Calculated properties

(010) orthorhombic ZnMgO2 surface (space group Pmc2_1, orthorhombic), 16.8 Å thick / r2SCAN / ionization energy: 5.19 eV
ZnSn4MgO6, neutral tin monovacancy (VSn) (site 1 of 4) in a sheet, supercell of 36 atoms / vdW-DF2 (remark: doubtful) / ionization energy: 5.12 eV
(110) tetragonal SnIn2Se surface (space group I-42d, tetragonal), 6.7 Å thick / TASK / ionization energy: 4.45 eV
(010) monoclinic BaSI surface (space group C2/m, monoclinic), 6.4 Å thick / HSE06 / ionization energy: 5.34 eV
(110) monoclinic Zn2Cs2STe2 surface (space group C2/m, monoclinic), 12.4 Å thick / HISS+SOC / ionization energy: 4.27 eV
Pd2Se3, neutral antisite palladium on the selenium sublattice (PdSe) (3-fold site) in a sheet, supercell of 20 atoms / r2SCAN / ionization energy: 4.95 eV
CsAuF6 (space group R-3m), (11-20) surface, 12.1 Å film / TM / ionization energy: 8.69 eV
Pb2SeTe (space group I41/amd), (110) surface, 8.9 Å film / HISS / ionization energy: 5.25 eV
In3Ga3SSe5 (space group Cm), sheet, 1 layer / r²SCAN+rVV10 (remark: doubtful) / ionization energy: 6.10 eV
monoclinic Sb2AsSe2 (space group C2/m, monoclinic), free-standing 2D crystal, 2L / HSE06+D3 / ionization energy: 4.59 eV
trigonal magnesium iodide (space group P3m1, trigonal), free-standing 2D crystal, 2L / PBEsol+D3(BJ) / ionization energy: 6.58 eV
(100) monoclinic AuNaSe2 surface (space group P2_1/c, monoclinic), 13.6 Å thick / HSE12s+SOC / ionization energy: 5.79 eV